Task: estimate the r2SCAN result for SnSi4Ge5 (Cm) (-2% uniaxial strain along [001]).
Answer: computed electronic band gap 0.51 eV